First-principles data

formula, symmetry, system, theory, remark, result
orthorhombic AgInS2(100), -, 10.5 Å film, r²SCAN, -, VBM depth below vacuum 5.9 eV
Br5ClRb2Sn, I4mm, -, PBE+D3, doubtful: it includes the strain energy of another functional's geometry, alloy formation enthalpy from the Fm-3m parent compounds Rb2SnCl6 and Rb2SnBr6 3.384 meV atom⁻¹
α-GeTe, R3m, "neutral Ge-on-Te antisite, under -1.5% of biaxial strain in the (0001) plane, 32-atom cell, Ge-rich", GGA-PBEsol, -, formation energy E_f 1.0 eV
MoS4Se4W3, Pmm2, "neutral V(Se) (next to 1 Mo and 2 W), 24-atom cell, from the pure elements", PBE+D3(BJ), -, formation energy E_f 2.9 eV
Ag2CeYSe4, C2/m, "(100) surface, 12.3 Å film", PET-OMat-S (machine-learned potential), -, E_surf 0.1 J/m^2
AlB2P3, Cmc21, "neutral B vacancy, 72-atom cell, from the pure elements", MACE-MPA-0+D3(BJ) (machine-learned potential), -, formation energy E_f 1.9 eV
CdMnTe2, P312, -, GGA-PBE, not the ground state, DOS near E_F (about ±0.4 eV) 0.367 states/eV per atom; spin polarisation of the electronic states near the Fermi level 1.76 %; largest single-site spin moment (m_max) 4.260 Bohr magnetons
PdRh, P4/mmm, -, GGA-PBEsol, -, enthalpy of formation 0.1 eV/atom